Computed values

When an O atom (bonded to 2 In and 1 Zn; 3.47 Å from the defect) at interstitial H (charge +1; as a hydroxyl; nearest metals Ga at 2.4 Å, Ga at 2.7 Å, Zn at 2.7 Å, Ga at 2.8 Å and Ga at 3.2 Å) in InGaZnO₄ in the amorphous state is calculated with HSE06 on r²SCAN geometries (remark: such values missed their lab check; a learned potential made the glass; includes a lasting rearrangement of the glass), the oxygen-17 quadrupolar coupling C_Q is 5.15 MHz.